Simulation summary

tetragonal MnSbO4 in I4_1md by r²SCAN+U => ρ 6.08 g/cm3, DOS at the Fermi level 0.025 per eV per atom
rhombohedral LuCu3S3 in R-3 by DFT-r2SCAN => ρ 6.46 g/cm3, crystal binding energy relative to isolated atoms 4.53 eV/atom; vs lab value: LuCu3S3 (trigonal, P-3): density 6.44 g/cm³ (direct density measurement)
trigonal Gd2Ge2WSiO12 in P312 by r²SCAN+U => ρ 6.77 g/cm3
rhombohedral K2Zr(BO3)2 in R-3m by DFT-r2SCAN => ρ 3.37 g/cm3, decomposition energy ΔEd (compound minus competing phases) -33 meV atom⁻¹, crystal binding energy relative to isolated atoms 6.19 eV/atom
cubic HfOs in Pm-3m, spin polarization neglected by DFT-PBE => ρ 17.66 g/cm3, crystal binding energy relative to isolated atoms 8.07 eV/atom, DOS at the Fermi level 0.15 per eV per atom
tetragonal Ni5Pd6S2 in I-4m2 by DFT-r2SCAN => ρ 9.22 g/cm3, decomposition energy ΔEd (compound minus competing phases) 74 meV atom⁻¹, crystal binding energy relative to isolated atoms 4.24 eV/atom, DOS at the Fermi level 1.04 per eV per atom
Si2H4O(OH)Cl in P21 by r²SCAN+rVV10 => ρ 1.61 g/cm3, decomposition energy ΔEd (compound minus competing phases) 114 meV atom⁻¹, crystal binding energy relative to isolated atoms 3.83 eV/atom
orthorhombic CoFe2TcO6 in Pna2_1 by r²SCAN+U => ρ 5.54 g/cm3, decomposition energy ΔEd (compound minus competing phases) 39 meV atom⁻¹
Ba2TiTaO6 in Fm-3m by DFT-r2SCAN => ρ 7.48 g/cm3, decomposition energy ΔEd (compound minus competing phases) -7 meV atom⁻¹, crystal binding energy relative to isolated atoms 6.70 eV/atom, DOS at the Fermi level 0.25 per eV per atom
hexagonal Ba3ZrSe5 in P6_3/mcm by r²SCAN+rVV10 => ρ 5.83 g/cm3, decomposition energy ΔEd (compound minus competing phases) 109 meV atom⁻¹, crystal binding energy relative to isolated atoms 4.97 eV/atom, DOS at the Fermi level 0.14 per eV per atom
KFe4GeO8 in P3 by DFT-r2SCAN => ρ 4.47 g/cm3, crystal binding energy relative to isolated atoms 4.97 eV/atom
trigonal Ni2In3 in P-3m1 by DFT-r2SCAN => ρ 8.72 g/cm3, decomposition energy ΔEd (compound minus competing phases) -21 meV atom⁻¹, crystal binding energy relative to isolated atoms 3.52 eV/atom, DOS at the Fermi level 0.31 per eV per atom
orthorhombic perovskite SrRuO3 by DFT-r2SCAN => ρ 6.48 g/cm3, decomposition energy ΔEd (compound minus competing phases) -19 meV atom⁻¹, crystal binding energy relative to isolated atoms 5.37 eV/atom, DOS at the Fermi level 0.24 per eV per atom; vs lab value: density 6.484 g/cm³ (orthorhombic)
tetragonal YAu2Ge2 in P4/nmm by DFT-r2SCAN => ρ 10.43 g/cm3, decomposition energy ΔEd (compound minus competing phases) 90 meV atom⁻¹, crystal binding energy relative to isolated atoms 4.23 eV/atom, DOS at the Fermi level 0.32 per eV per atom
rhombohedral Cu2O3 in R-3c by DFT-r2SCAN => ρ 6.20 g/cm3, decomposition energy ΔEd (compound minus competing phases) 66 meV atom⁻¹
Na2SiO3 in Cmc21 by DFT-r2SCAN => ρ 2.65 g/cm3, decomposition energy ΔEd (compound minus competing phases) -46 meV atom⁻¹, crystal binding energy relative to isolated atoms 5.11 eV/atom; vs lab value: density 2.614 g/cm³
monoclinic CaVP2Se6 in P2/c by r²SCAN+rVV10 => ρ 4.21 g/cm3, decomposition energy ΔEd (compound minus competing phases) 35 meV atom⁻¹, crystal binding energy relative to isolated atoms 3.84 eV/atom
trigonal NaSnC4 in P-3m1 by r²SCAN+rVV10 => ρ 3.29 g/cm3, decomposition energy ΔEd (compound minus competing phases) 54 meV atom⁻¹, crystal binding energy relative to isolated atoms 5.94 eV/atom, DOS at the Fermi level 0.20 per eV per atom
monoclinic CsRb2TaTe5 in P2_1 by r²SCAN+rVV10 => ρ 5.54 g/cm3, decomposition energy ΔEd (compound minus competing phases) 28 meV atom⁻¹, crystal binding energy relative to isolated atoms 3.45 eV/atom, DOS at the Fermi level 0.37 per eV per atom
orthorhombic Li3Ni2In3O8 in F222 by r²SCAN+U => ρ 6.12 g/cm3, decomposition energy ΔEd (compound minus competing phases) 31 meV atom⁻¹
CsSnCl3 in R3m by r²SCAN+rVV10 => ρ 3.50 g/cm3, decomposition energy ΔEd (compound minus competing phases) 27 meV atom⁻¹, crystal binding energy relative to isolated atoms 3.33 eV/atom; vs lab value: CsSnCl3 (monoclinic, P21/c): density 3.46 g/cm³ (single crystal, X-ray density)
CaCu3Ti4O12 in Im-3 by DFT-r2SCAN => ρ 5.06 g/cm3, decomposition energy ΔEd (compound minus competing phases) 11 meV atom⁻¹, crystal binding energy relative to isolated atoms 5.91 eV/atom
tetragonal Fe2NiAl in P4_2/mmc by DFT-PBE => ρ 6.96 g/cm3, decomposition energy ΔEd (compound minus competing phases) 46 meV atom⁻¹, crystal binding energy relative to isolated atoms 4.78 eV/atom, DOS at the Fermi level 0.73 per eV per atom
trigonal GaSeI in P3m1 by r²SCAN+rVV10 => ρ 5.09 g/cm3, decomposition energy ΔEd (compound minus competing phases) 46 meV atom⁻¹, crystal binding energy relative to isolated atoms 2.99 eV/atom; vs lab value: GaSeI (phase not stated): density 4.23 g/cm³
tetragonal HfTaVO6 in P4_2nm by DFT-PBE => ρ 7.92 g/cm3, decomposition energy ΔEd (compound minus competing phases) 41 meV atom⁻¹, crystal binding energy relative to isolated atoms 7.15 eV/atom, DOS at the Fermi level 0.31 per eV per atom
tetragonal Tl4CaTe3 in I4/mcm by r²SCAN+rVV10 => ρ 8.09 g/cm3, crystal binding energy relative to isolated atoms 3.12 eV/atom
triclinic Mo7MnC4 in P1 by DFT-r2SCAN => ρ 8.74 g/cm3, decomposition energy ΔEd (compound minus competing phases) 17 meV atom⁻¹, crystal binding energy relative to isolated atoms 6.20 eV/atom, DOS at the Fermi level 0.46 per eV per atom
monoclinic CrSbTe in P2_1/c by r²SCAN+rVV10 => ρ 6.68 g/cm3, crystal binding energy relative to isolated atoms 3.26 eV/atom, DOS at the Fermi level 0.067 per eV per atom
hexagonal Ti5Pt3C in P6_3/mcm by DFT-r2SCAN => ρ 10.55 g/cm3, decomposition energy ΔEd (compound minus competing phases) 38 meV atom⁻¹, crystal binding energy relative to isolated atoms 6.27 eV/atom, DOS at the Fermi level 0.69 per eV per atom
monoclinic NiInF6 in C2 by r²SCAN+U => ρ 4.97 g/cm3, decomposition energy ΔEd (compound minus competing phases) 36 meV atom⁻¹
rhombohedral LiRuF6 in R-3 by DFT-r2SCAN => ρ 3.74 g/cm3, decomposition energy ΔEd (compound minus competing phases) -103 meV atom⁻¹, crystal binding energy relative to isolated atoms 3.98 eV/atom
rhombohedral SbAsO3 in R3 by r²SCAN+rVV10 => ρ 4.42 g/cm3, crystal binding energy relative to isolated atoms 4.17 eV/atom